First-principles data

Crystal & Case & Method & Remark & Result \\
\hline
indium gallium oxide (amorphous, 1 In per 5 Ga) & Ga atom (bonded to 4 O at 1.81 to 1.92 Å), defect-free, melt-quenched sample 7 & r2SCAN with semicore states & such values missed their lab check; a learned potential made the glass & quadrupole coupling C_Q of ⁷¹Ga 19.4 MHz \\
amorphous Ga$_{2}$O$_{3}$ (a-Ga$_{2}$O$_{3}$) & Ga atom (bonded to 5 O at 1.83 to 2.01 Å), defect-free, melt-quenched sample 5 & r2SCAN with semicore states & such values missed their lab check; a learned potential made the glass & quadrupole coupling C_Q of ⁷¹Ga -9.4 MHz \\
amorphous Ga-Zn oxide (Ga:Zn = 2:1) & Ga atom (neighbours O at 1.82, 1.84 and 1.88 Å; H at 1.58 Å; nearest metal Zn at 2.90 Å; 1.58 Å from the defect) at an O vacancy with one H 4.1 Å away (charge -1; as H on metal; the missing O was bonded to 2 Ga and 1 Zn; the metals nearest to the vacant site are Zn at 1.3 Å, Ga at 1.4 Å, Ga at 2.5 Å, Ga at 3.3 Å and Ga at 3.7 Å) & r2SCAN meta-GGA & such values missed their lab check; a learned potential made the glass; metals trap two of the electrons; includes a lasting rearrangement of the glass & quadrupole coupling C_Q of ⁷¹Ga 10.5 MHz; field-gradient asymmetry η 0.72 \\
amorphous indium gallium zinc oxide with an atomic ratio of In:Ga:Zn = 1:4:1 & Ga atom (neighbours O at 1.87, 1.88 and 1.90 Å; H at 1.55 Å; nearest metal Zn at 2.83 Å; 1.55 Å from the defect) at an O vacancy holding two H (charge 0; as two H on metals; the missing O was bonded to 3 Ga; nearest metals Ga at 2.1 Å, Ga at 2.3 Å, Ga at 2.9 Å, Zn at 3.0 Å and Ga at 3.2 Å) & LAK on r2SCAN geometries & such values missed their lab check; a learned potential made the glass; includes a lasting rearrangement of the glass & quadrupole coupling C_Q of ⁷¹Ga -25.8 MHz; field-gradient asymmetry η 0.48 \\
gallium zinc oxide (amorphous, 5 Ga per 1 Zn) & Ga atom (bonded to 5 O; 3.63 Å from the defect) at an O vacancy holding one H (charge -1; as H on metal; the missing O was bonded to 2 Ga and 1 Zn; nearest metals Ga at 1.4 Å, Ga at 1.8 Å, Zn at 2.8 Å, Ga at 3.2 Å and Ga at 3.3 Å) & LAK on r2SCAN geometries & such values missed their lab check; a learned potential made the glass; metals trap two of the electrons & quadrupole coupling C_Q of ⁷¹Ga 14.4 MHz \\
amorphous In-Ga-Zn oxide (In:Ga:Zn = 2:3:1) & Ga atom (bonded to 4 O at 1.82 to 1.87 Å), defect-free, quenched sample 3 & LAK on r2SCAN geometries & such values missed their lab check; a learned potential made the glass & quadrupole coupling C_Q of ⁷¹Ga -7.2 MHz \\
gallium zinc oxide (amorphous, 1 Ga per 1 Zn) & Ga atom (bonded to 4 O; 3.59 Å from the defect) at interstitial H (charge +1; as a hydroxyl; nearest metals Zn at 2.3 Å, Zn at 2.4 Å, Zn at 2.4 Å, Zn at 2.6 Å and Ga at 3.6 Å) & LAK on r2SCAN geometries & such values missed their lab check; a learned potential made the glass & quadrupole coupling C_Q of ⁷¹Ga -26.8 MHz \\
indium gallium oxide (amorphous, 1 In per 2 Ga) & Ga atom (bonded to 4 O; 3.34 Å from the defect) at an O vacancy holding one H (charge -1; as H on metal; the missing O was bonded to 1 In and 3 Ga; nearest metals Ga at 1.4 Å, Ga at 2.0 Å, Ga at 2.3 Å, In at 3.1 Å and Ga at 3.3 Å) & HSE06 on r2SCAN geometries & such values missed their lab check; a learned potential made the glass; metals trap two of the electrons, and in HSE06 such forms are almost never as stable as charge +1 & quadrupole coupling C_Q of ⁷¹Ga 21.9 MHz \\
indium gallium oxide (amorphous, 2 In per 1 Ga) & Ga atom (bonded to 4 O; 2.70 Å from the defect) at interstitial H (charge +1; as a hydroxyl; nearest metals In at 2.3 Å, Ga at 2.4 Å, Ga at 2.7 Å, In at 3.0 Å and In at 3.2 Å) & HSE06 on r2SCAN geometries & such values missed their lab check; a learned potential made the glass & quadrupole coupling C_Q of ⁷¹Ga -20.2 MHz \\
amorphous In-Ga oxide (In:Ga = 1:1) & Ga atom (bonded to 5 O; 2.32 Å from the defect) at interstitial H (charge -1; as a hydroxyl; nearest metals Ga at 2.3 Å, Ga at 2.6 Å, In at 2.6 Å, In at 2.9 Å and Ga at 3.1 Å) & r2SCAN meta-GGA & such values missed their lab check; a learned potential made the glass; metals trap two of the electrons, and in HSE06 such forms are almost never as stable as charge +1; includes a lasting rearrangement of the glass & quadrupole coupling C_Q of ⁷¹Ga -30.2 MHz; field-gradient asymmetry η 0.23 \\
amorphous In-Ga-Zn oxide (In:Ga:Zn = 3:2:1) & Ga atom (bonded to 4 O; 3.98 Å from the defect) at an O vacancy holding one H (charge +1; as H on metal; the missing O was bonded to 1 In, 2 Ga and 1 Zn; nearest metals Ga at 1.9 Å, In at 2.4 Å, Zn at 2.5 Å, Ga at 2.6 Å and Ga at 3.5 Å) & r2SCAN meta-GGA & such values missed their lab check; a learned potential made the glass & quadrupole coupling C_Q of ⁷¹Ga 13.2 MHz; field-gradient asymmetry η 0.69 \\